formula, space group, method, average volume per atom [Å3/atom]
ZrAlC2, P4/mmm, PET-OMat-S (machine-learned potential), 12
CaCu₂O₂, "I4₁/amd, #141", GGA-PBE, 14